Calculated properties

## Mg2ZnN2 (space group C2/m)
r²SCAN results
atomic volume: 13.3 A^3/atom

## TaNb (space group R-3m)
HISS results
atomic volume: 18.3 A^3/atom